Simulation summary

[PBEsol] Ba8ZnHg3As2P6 (space group P1): alloy formation enthalpy from the P1 parent compounds Ba₄Hg₂AsP₃ and Ba₄Zn₂AsP₃ = 1.463 meV/atom